Computed values

At the HSEsol level, calcite-type manganese carbonate shows a magnetization M of 0.00 Bohr magnetons per atom.

According to DFT-LDA, PbLi2GeS4 [P-421m, no. 113] has an electronic density of states near the Fermi level (within about 0.4 eV) of 0.215 states/eV per atom.